Computed values

| Compound | Space group | Case | Theory | Remark | Result | experimental value |
|---|---|---|---|---|---|---|
| CaIr₄Si₂ | P4₂/mnm | (001) surface, 7.6 Å film | HSE06 | doubtful: it includes the strain energy of another functional's geometry | surface formation energy 2.41 J/m2 | - |
| CdZn₇S₆Te₂ | P3m1 | neutral Zn interstitial, 48-atom cell, from the pure elements | vdW-DF2 | doubtful: it includes the strain energy of another functional's geometry | E_f 2.83 eV | - |
| Hg₂Zn₃Se₅ | Cm | Ga at the Zn position (site 1 of 3), 1 in 9 | LDA | doubtful: it includes the strain energy of another functional's geometry | substitutional energy 0.88 eV | - |
| Li₃AgO₄ | Pmmm | - | r2SCAN | - | crystal density 3.276 g/cc; average nearest-neighbor distance 1.862 Å; a-axis lattice constant 3.118 Å; b 4.849 Å; c 6.459 Å; mean nearest-neighbour (NN) distance of lithium for a coordination number of 4 2.027 Å | - |
| InGaS₂ | I4/mcm | - | r2SCAN | - | refractive index at 193 nm 1.829; 193 nm extinction coefficient 1.760 | - |
| NaCaCoH₆ | F4̄3m | (110) surface, 9.8 Å film | r2SCAN | - | surface formation energy 0.65 J/m2 | - |
| Zr₃S₂Se₃Te | Cm | - | LDA | doubtful: it includes the strain energy of another functional's geometry | ΔHf -1.37 eV atom⁻¹ | - |
| ZnTiNb₂O₈ | P2 | In at the Zn position, 1 in 4 | r2SCAN | - | substitutional energy 0.48 eV | - |
| La2AgAl7 | P4mm | - | r²SCAN+SOC | - | D(E) averaged from about 0.4 eV below to about 0.4 eV above EF 0.345 states/eV per atom | - |
| Y₃Sb₂S | P3̄m1 | (112̄0) surface, 12.5 Å film | r²SCAN+D3(BJ) | - | surface formation energy 1.22 J/m2 | - |
| Ba₈Au₂P | C2/m | (100) surface, 13.2 Å film | PBEsol | - | E_vac − EF 2.43 eV | - |
| RuIr | I4₁/amd | (110) surface, 9.4 Å film | vdW-DF-cx | - | D(E) averaged from about 0.2 eV below to about 0.2 eV above EF 1.273 states/eV per atom | - |
| 9R-BaRuO3 | R-3m | Cd substituting for Ru (site 2 of 2), 1 in 6 | HSE06 | - | D(E) averaged from about 0.4 eV below to about 0.4 eV above EF 0.258 states/eV per atom | - |
| Au₆InSn₃ | Cmc2₁ | (110) surface, 13.9 Å film | optPBE-vdW | - | E_vac − EF 4.58 eV | - |
| TeI4 | P-1 | neutral I vacancy (site 4 of 4), 30-atom cell | B3LYP | - | net spin magnetisation per cell 1 μB; max. atomic spin moment ms 0.356 μB | - |
| Ni₂AgIn₂ | - | (11-20) film, about 9 Å thick, with Pd for the outermost Ag | PBEsol | - | E_vac − EF 4.53 eV | - |
| UTcC₂ | Pnma | N at the C position (next to 2 Tc and 4 U), 6.25% N | r²SCAN+SOC | - | D(E) averaged from about 0.4 eV below to about 0.4 eV above EF 1.147 states/eV per atom | - |
| Fe₁₃Ge₃ | Pm3̄m | Ru at the Ge position, 1 in 6 | r2SCAN | - | D(E) averaged from about 0.4 eV below to about 0.4 eV above EF 0.594 states/eV per atom; spin polarization around the Fermi energy -34.10 %; net spin magnetisation per cell 68.77 μB; max. atomic spin moment ms 2.879 μB | - |
| Y₂Zr₂O₇ | C2/m | (010) surface, 9.4 Å film | PBEsol | - | CBM depth below vacuum 2.11 eV | - |
| Ca5Ir3O12 | P-62m | - | PBEsol | - | ΔHf -2.03 eV atom⁻¹ | - |
| NbSnS3Se | P3m1 | Sb substituting for Sn (next to 6 S), 1 in 6 | HSE06+D3(BJ) | doubtful: it includes the strain energy of another functional's geometry | substitutional energy 1.49 eV | - |
| Sr₂Pd₃InGe₄ | C222 | Al at the Ge position (site 2 of 3), 1 in 12 | r2SCAN | - | substitutional energy -0.42 eV | - |
| Nb₃V₄Sn₂ | P3̄m1 | (112̄0) surface, 4.5 Å film | PBEsol | - | D(E) averaged from about 0.2 eV below to about 0.2 eV above EF 1.231 states/eV per atom | - |
| FeAl | Pm3̄m | Pt at the Al position, 1 in 16 | PBEsol | doubtful | net spin magnetisation per cell 9.342 μB | - |
| Zr₂NbAu | P4/mmm | - | PBEsol | - | atomic volume 19.3 Å3/atom | - |
| Ba₂MgSn₆ | P3̄m1 | (101̄0) surface, 18.0 Å film | PET-MAD-S 1.6 (machine-learned potential) | - | surface formation energy 0.38 J/m2 | - |
| high-pressure clinoenstatite (MgSiO₃) | - | C at the Si position, 8.33% C | HISS | doubtful: the cell isn't fully relaxed | calculated width of the largest electronic gap close to EF 7.986 eV; calculated electronic gap between occupied and empty levels 7.986 eV | undoped MgSiO3 (enstatite, Pbca): band gap = 8.8 eV (300 K, normal-incidence specular reflectance) |
| VMoC | P3m1 | Re at the Mo position, 25% Re | PBEsol | - | D(E) averaged from about 0.4 eV below to about 0.4 eV above EF 0.485 states/eV per atom | - |
| RhNi₃Se₈ | P3̄m1 | sheet, 2 layers | r²SCAN+D3(BJ) | - | E_vac − EF 5.45 eV | - |
| V5P3N | P63/mcm | neutral O interstitial, 36-atom cell | LDA | - | D(E) averaged from about 0.4 eV below to about 0.4 eV above EF 0.830 states/eV per atom | - |
| HfTa₃C₂As₂ | P3m1 | - | HSE06 | doubtful: it includes the strain energy of another functional's geometry | ΔHf -0.86 eV atom⁻¹ | - |
| Ga₂BN₂P | Imm2 | - | HISS | - | calculated bandgap 2.58 eV | - |